Computed values

Crystal & System & Theory & Remark & Areal density of contacts between oxygen in the film and iridium in the electrode [per nm²] & Shortest contact distance between film O and electrode Ir atoms [Å] & Average O–Ir contact length (O in the film, Ir in the electrode) [Å] & Areal density of contacts between fluorine in the film and iridium in the electrode [per nm²] & Shortest contact distance between film F and electrode Ir atoms [Å] & Average F–Ir contact length (F in the film, Ir in the electrode) [Å] \\
\hline
a shorted capacitor of polar (Pca21) Hf0.5Zr0.5O2 (111) between Ir(111) electrodes & 6 cation planes thick, ordered alloy, fcc Ir strained to fit the film, abrupt single-domain model, polarization counted from cubic fluorite, with 1/2 O removed and 1/2 F added for each outermost cation at its top interface, polarized away from the top interface, at the interface that the polarization points away from & r2SCAN+rVV10 & not checked against measurements & 4.4 & 2.11 & 2.18 & 2.2 & 2.13 & 2.13 \\